DFT results

With r²SCAN, we obtain for BeMgGe₂P₄ (I4̄) a directionally averaged hole effective mass (harmonic mean) of 0.320 m_e, a Voigt–Reuss–Hill shear modulus of 48.10 GPa, a VRH-averaged elastic modulus E of 120.4 GPa, a C11 of 124.4 GPa and a C12 of 56.30 GPa.